Computed values

Heusler Ni<sub>2</sub>NbGa in Fm-3m, no. 225 | DFT (r2SCAN) | G 49 GPa | Young's modulus (Y) 137 GPa